{"compound": "F_i in an amorphous-SiO₂ stack bounded by Ru(0001) electrodes, with 1.1 more O atoms per nm²", "system": "1.7 Å from the electrode's outer plane at interface 1, 10.5×10¹³ per cm²", "method": "HSE06", "remark": "one site in one model; run without spin; not checked against measurements", "E_form (E_F = electrode Fermi level, μ referenced to molecular F₂) [eV]": -3.18}
{"compound": "O_i in the Mo(110)/a-Al₂O₃/Mo(110) stack with 6.2 excess O per nm²", "system": "6.2 Å from the electrode's outer plane at interface 1, in the amorphous Al2O3, 8.9×10¹³ per cm²", "method": "LAK", "remark": "one site in one model; includes a wider rearrangement of the stack; a lone defect's would differ; only one void was searched; not checked against measurements", "E_form (E_F = electrode Fermi level, μ referenced to molecular O₂) [eV]": -3.69}
{"compound": "Ti on Hf's site in a stack of amorphous HfO₂ between TiN(001) electrodes with 5.2 more O per nm²", "system": "2.6 Å from the electrode's outer plane at interface 1, at a site bonded to 1 N + 7 O, 8.6×10¹³ per cm²", "method": "PBEsol", "remark": "one site in one model; not checked against measurements", "formation energy at the electrode's Fermi level (against hcp Ti and hcp Hf) [eV]": 1.67}
{"compound": "Al-for-Hf substitution in the W(110)/a-HfO₂/W(110) stack (excess O: 6.2 nm⁻²)", "system": "3.1 Å from the electrode's outer plane at interface 1, in the amorphous HfO2, at a site bonded to 7 O, 8.8×10¹³ per cm²", "method": "PBEsol", "remark": "one site in one model; includes a wider rearrangement of the stack; not checked against measurements", "defect formation energy with E_F at the electrode's Fermi level, referenced to bulk fcc Al and hcp Hf [eV]": 1.22}
{"compound": "Al on N's site in a stack of amorphous Al2O3 between TiN(001) electrodes", "system": "1.8 Å from the electrode's outer plane at interface 1, at a site bonded to 1 Al + 5 Ti, 8.6×10¹³ per cm²", "method": "PBEsol", "remark": "one site in one model; the defect moves or rebonds away from this site; includes a wider rearrangement of the stack; not checked against measurements", "formation energy at the electrode's Fermi level (against fcc Al and N2 molecules) [eV]": 5.46}
{"compound": "O vacancy in a TiN(111)/orthorhombic Hf₀.₅Zr₀.₅O₂/TiN(111) stack with 5.6 extra O atoms per nm²", "system": "3.9 Å from the electrode's outer plane at interface 1, in the orthorhombic Hf0.5Zr0.5O2, at a site bonded to 2 Hf + 1 Zr, 6.3×10¹³ per cm²", "method": "r2SCAN", "remark": "one site in one model; not checked against measurements", "E_form (E_F = electrode Fermi level, μ referenced to molecular O₂) [eV]": 6.04, "O scavenging energy with the electrode interior taking up this site's O interstitially (negative = energy gain) [eV]": 7.17, "O scavenging energy, site to pre-existing electrode N vacancy (negative if favorable) [eV]": 1.11, "segregation energy of this site's O to the nearer interface (negative = segregation favored) [eV]": 1.42}
{"compound": "Al on Ru's site in a stack of amorphous Al2O3 between Ru(0001) electrodes", "system": "in the electrode's outer plane at interface 1, at a site bonded to 1 O + 9 Ru, 10.5×10¹³ per cm²", "method": "HSE06", "remark": "one site in one model; run without spin; a hybrid's energy for a metal is a doubtful reference; not checked against measurements", "defect formation energy with E_F at the electrode's Fermi level, referenced to bulk fcc Al and hcp Ru [eV]": -2.25}
{"compound": "N vacancy in a TiN(001)/monoclinic ZrO₂(010)/TiN(001) stack", "system": "4.2 Å inside the electrode from interface 1, at a site bonded to 6 Ti, 9.2×10¹³ per cm²", "method": "LAK", "remark": "one site in one model; not checked against measurements", "E_form (E_F = electrode Fermi level, μ referenced to molecular N₂) [eV]": 2.63}
{"compound": "interstitial H in a stack of amorphous HfO2 between Ti3AlC(001) electrodes", "system": "4.0 Å inside the electrode from interface 1, 7.2×10¹³ per cm²", "method": "r2SCAN", "remark": "one site in one model; not checked against measurements", "E_form (E_F = electrode Fermi level, μ referenced to molecular H₂) [eV]": -0.04}
{"compound": "Ta vacancy in a stack of amorphous HfO2 between TaN(001) electrodes with 4.8 more O per nm²", "system": "in the electrode's outer plane at interface 1, at a site bonded to 5 N + 1 O, 8.0×10¹³ per cm²", "method": "r2SCAN", "remark": "one site in one model; includes a wider rearrangement of the stack; not checked against measurements", "formation energy at the electrode's Fermi level (against bcc Ta) [eV]": -0.45}
{"compound": "V_O defect in a stack of a-Al₂O₃ sandwiched between Pt(111) electrodes", "system": "7.5 Å from the electrode's outer plane at interface 1, in the amorphous Al2O3, at a site bonded to 3 Al, 9.9×10¹³ per cm²", "method": "LAK", "remark": "one site in one model; includes another atom's leaving its site; includes a wider rearrangement of the stack; a lone defect's would differ; run without spin; not checked against measurements", "E_form (E_F = electrode Fermi level, μ referenced to molecular O₂) [eV]": 3.63, "O scavenging energy with the electrode interior taking up this site's O interstitially (negative = energy gain) [eV]": 4.52, "segregation energy of this site's O to the nearer interface (negative = segregation favored) [eV]": 2.71}
{"compound": "O vacancy in a stack of orthorhombic Hf0.5Zr0.5O2 between W(001) electrodes with 6.0 more O per nm²", "system": "8.9 Å from the electrode's outer plane at interface 2, in the orthorhombic Hf0.5Zr0.5O2, at a site bonded to 2 Hf + 1 Zr, 7.5×10¹³ per cm²", "method": "HSE06", "remark": "one site in one model; includes a wider rearrangement of the stack; not checked against measurements", "E_form (E_F = electrode Fermi level, μ referenced to molecular O₂) [eV]": 5.47, "O scavenging energy with the electrode interior taking up this site's O interstitially (negative = energy gain) [eV]": 5.76, "segregation energy of this site's O to the nearer interface (negative = segregation favored) [eV]": 2.42}
{"compound": "V_O defect in a stack of a-HfO₂ sandwiched between Pt(111) electrodes", "system": "5.6 Å from the electrode's outer plane at interface 1, in the amorphous HfO2, at a site bonded to 3 Hf, 9.9×10¹³ per cm²", "method": "r2SCAN", "remark": "one site in one model; only metastable here; includes a wider rearrangement of the stack; a lone defect's would differ; not checked against measurements", "E_form (E_F = electrode Fermi level, μ referenced to molecular O₂) [eV]": 3.29, "O scavenging energy with the electrode interior taking up this site's O interstitially (negative = energy gain) [eV]": 4.31}
{"compound": "Al on Mo's site in a stack of monoclinic HfO2(010) between Mo(110) electrodes", "system": "in the electrode's outer plane at interface 1, at a site bonded to 10 Mo + 1 O, 9.4×10¹³ per cm²", "method": "PBEsol", "remark": "one site in one model; not checked against measurements", "formation energy at the electrode's Fermi level (against fcc Al and bcc Mo) [eV]": -0.83}
{"compound": "interstitial O in a stack of amorphous Al2O3 between W(110) electrodes with 6.2 more O per nm²", "system": "1.4 Å from the electrode's outer plane at interface 1, 8.8×10¹³ per cm²", "method": "LAK", "remark": "one site in one model; not checked against measurements", "E_form (E_F = electrode Fermi level, μ referenced to molecular O₂) [eV]": -4.30}
{"compound": "F on O's site in a stack of amorphous SiO2 between TiN(001) electrodes with 1.7 more O per nm²", "system": "2.0 Å from the electrode's outer plane at interface 1, at a site bonded to 2 Si + 1 Ti, 8.6×10¹³ per cm²", "method": "PBEsol", "remark": "one site in one model; not checked against measurements", "defect formation energy for electrons exchanged with the electrode Fermi level, with respect to F₂ and O₂ molecules [eV]": 0.89}
{"compound": "H_i in an amorphous-SiO₂ stack bounded by Mo(110) electrodes, with 1.8 more O atoms per nm²", "system": "7.1 Å from the electrode's outer plane at interface 1, in the amorphous SiO2, 8.9×10¹³ per cm²", "method": "r2SCAN", "remark": "one site in one model; includes a wider rearrangement of the stack; only one void was searched; not checked against measurements", "E_form (E_F = electrode Fermi level, μ referenced to molecular H₂) [eV]": 1.01}
{"compound": "V_O defect in a stack of a-SiO₂ sandwiched between TaN(001) electrodes, with added O at an areal density of 4.0 nm⁻²", "system": "7.6 Å from the electrode's outer plane at interface 1, in the amorphous SiO2, at a site bonded to 2 Si, 8.0×10¹³ per cm²", "method": "r2SCAN", "remark": "one site in one model; not checked against measurements", "E_form (E_F = electrode Fermi level, μ referenced to molecular O₂) [eV]": 6.10, "segregation energy of this site's O to the nearer interface (negative = segregation favored) [eV]": 2.40}